With r²SCAN+SOC, we obtain for HgZnSSe (R3m) (remark: doubtful: it includes the strain energy of another functional's geometry) a formation energy of -0.57 eV/atom.
Calculations on matlockite-type BaFBr (P4/nmm) with PET-MAD-S 1.6 (machine-learned potential) yield a formation energy of -3.53 eV/atom.
With r²SCAN, we obtain for ordered SnS0.5Te0.5 (R-3m) a formation energy of -0.32 eV/atom.
Calculations on N3 Sc2 Y1 (P-3m1) with PET-OMAD-S (machine-learned potential) yield a formation energy of -1.98 eV/atom.
With GGA-PBEsol, we obtain for As1 In3 P1 Sb1 (Imm2) a formation energy of -0.13 eV/atom.
Calculations on C3 N3 Nb4 Ta2 (Pc) (m/n superlattice, m = 2, n = 2) with MACE-MPA-0 (machine-learned potential) yield a formation energy of -0.62 eV/atom.
Calculations on S1 Se2 Zn3 (I-4m2) with PET-OMat-S (machine-learned potential) yield a formation energy of -0.74 eV/atom.
With SevenNet-0+D3(BJ) (machine-learned potential), we obtain for ordered W0.5Mo0.5SeS (P3m1) (m/n superlattice, m = 4, n = 4) a formation energy of -0.85 eV/atom.
Calculations on MoWRe6 (P-6m2) (1 + 1 superlattice) with MS2 (remark: doubtful: it includes the strain energy of another functional's geometry) yield a formation energy of 0.14 eV/atom.
Calculations on SnGeS2Se2 (P3m1) (1 + 1 superlattice) with PBE+D3(BJ) yield a formation energy of -0.32 eV/atom.
With PW91, we obtain for ordered Hf0.5Zr0.5CrCN (P3m1) (m/n superlattice, m = 1, n = 1) (remark: not the ground state; doubtful: it includes the strain energy of another functional's geometry) a formation energy of -0.41 eV/atom.
Calculations on ordered Hf0.5Ti0.5Si (Cmmm) with r²SCAN+rVV10 yield a formation energy of -0.48 eV/atom.
With PBE+D3(BJ), we obtain for Nb1 S1 Se1 Te2 W1 (P3m1) (m/n superlattice, m = 2, n = 2) a formation energy of -0.53 eV/atom.
With GGA-PBEsol, we obtain for ordered Zr0.5Ti0.5Si (Pmn21) a formation energy of -0.92 eV/atom.
Calculations on SnMoNi6 (P21/m) (2 + 2 superlattice) with PET-OMat-S (machine-learned potential) yield a formation energy of -0.13 eV/atom.
Calculations on C1 Hf3 N1 (R-3) with MS2 (remark: doubtful: it includes the strain energy of another functional's geometry) yield a formation energy of -1.10 eV/atom.
With GGA-PBEsol, we obtain for ordered Sn0.25Ge0.75Te (Cm) a formation energy of -0.14 eV/atom.
With r²SCAN, we obtain for Hf2Mo2CN3 (P3m1) (remark: doubtful: it includes the strain energy of another functional's geometry) a formation energy of -0.79 eV/atom.
Calculations on ScVAlAs (Pmn21) with GGA-PBE (remark: doubtful: it includes the strain energy of another functional's geometry) yield a formation energy of -0.45 eV/atom.
With LDA, we obtain for Mn2Ni2SeSTe2 (P3m1) (1 + 1 superlattice) a formation energy of -0.18 eV/atom.
Calculations on a sheet of BiSbSeTe2 with LDA (remark: doubtful: it includes the strain energy of another functional's geometry) yield a formation energy of -0.13 eV/atom.
With rSCAN, we obtain for As2 Au2 Eu1 Sr1 (P-3m1) (remark: doubtful: it includes the strain energy of another functional's geometry) a formation energy of -1.04 eV/atom.
With GGA-PBE, we obtain for Mg6O4SeS (P-3m1) (2 + 2 superlattice) (remark: doubtful: it includes the strain energy of another functional's geometry) a formation energy of -2.00 eV/atom.
With GGA-PBEsol, we obtain for Sn2S2SeTe (Pm) a formation energy of -0.29 eV/atom.